First-principles data

compound; symmetry; case; theory; work function φ [eV]
tetragonal FePd4(110) surface; No. 87; 12.9 Å thin film; DFT (PBEsol); 4.73